Calculated properties

1. S on the Al site at the coincidence interface between Al$_3$Sc(111) and O-terminated α-quartz SiO$_2$(0001), solute at the most compressed of the Al sites, 0.87 nm² of interface per solute, matching 3:4 surface unit cells, rotated 30°, SiO$_2$ at 1.7% and 1.7% strain: DFT-r2SCAN (remark: not checked against measurements; an idealized interface, with no sites tried inside the SiO2; the partner has distorted; a lower structure may exist; the solute relaxes over 1 Å off that site) segregation energy from a substitutional site in bulk Al3Sc (negative if bound) -2.82 eV
2. Cl substituting for Al at the Σ11 (113)[1-10] symmetric tilt grain boundary in L12 Al3Sc, one solute atom per 1.11 nm²: DFT-r2SCAN (remark: not checked against measurements) segregation energy from a substitutional site in bulk Al3Sc (negative if bound) (most stable site) -1.53 eV